DFT results

Task: estimate the r2SCAN result for cubic MgCu2 [#227].
Answer: C33 145 GPa, C44 48.2 GPa and C66 48.2 GPa
Experimentally, it has a C44 of 42.3 GPa.

Q: What does LAK give for bcc elemental potassium?
A: The C33 is 4.3 GPa.

Task: estimate the rev-vdW-DF2 result for body-centered cubic metallic lithium.
Answer: C33 14.7 GPa

Q: What does revPBE give for cubic Laves phase HfV2?
A: The C33 is 138 GPa, the C44 is 7.7 GPa and the C66 is 7.7 GPa.
Measurements on it find a C44 of 17 GPa (Laves C15, 200 K).

Task: estimate the OFR2 result for alpha-germanium(II) telluride [#160].
Answer: C33 44.2 GPa, C44 36.4 GPa and C66 41.9 GPa

Task: estimate the optB86b-vdW result for Rb [Im-3m].
Answer: C33 3.5 GPa, C44 2.2 GPa and C66 2.2 GPa
When it is measured, the C44 is 1.71 GPa (cubic, single crystal, 170 K).

Task: estimate the RPBE result for LaAuSb2 [P4/nmm].
Answer: C33 73.5 GPa, C44 26.1 GPa and C66 38.5 GPa